Calculated properties

| compound | case | method | remark | energy change of the cation on relaxation from the neutral geometry [eV] |
|---|---|---|---|---|
| gaseous Fe(CO)2(NO)2 | name: dicarbonyldinitrosyliron | ωB97M-V//ωB97X-D3(BJ) | spin-contaminated | -0.44 |
| gaseous Zn(dmp)2 | name: bis(3-dimethylaminopropyl)zinc | ωB97M-V//ωB97X-D3(BJ) | - | -0.98 |